compound	case	method	remark	result
Nb-for-Ti substitution at one site 4.2 Å below the TiN(100) surface	-	rev-vdW-DF2	this method missed its lab check on pure metals; run without spin, though it may be magnetic	substitution energy (Nb taken from solid Nb, Ti returned to solid Ti) 1.52 eV
Pd in place of one Mo atom 3.0 Å below the Mo(100) surface	-	r2SCAN+rVV10 on rescaled rev-vdW-DF2 geometries	the same calculation in rev-vdW-DF2 missed its lab check on pure metals	substitution energy (Pd taken from solid Pd, Mo returned to solid Mo) 1.07 eV; segregation energy (from the like site 4.6 Å deep, negative if this site is favored) 0.18 eV
Pd in place of one Ti atom 4.2 Å below the Al-terminated γ-TiAl(110) surface	indices of the four-atom cell	BEEF-vdW on rescaled rev-vdW-DF2 geometries	the same calculation in rev-vdW-DF2 missed its lab check on pure metals	substitution energy (Pd taken from solid Pd, Ti returned to solid Ti) -0.32 eV
single Rh-for-Al substitution in the terminating Al plane of Al$_{3}$Ta(110)	-	BEEF-vdW on rescaled rev-vdW-DF2 geometries	the same calculation in rev-vdW-DF2 missed its lab check on pure metals	substitution energy (Rh taken from solid Rh, Al returned to solid Al) -0.10 eV; segregation energy (from the like site 5.3 Å deep, negative if this site is favored) 0.08 eV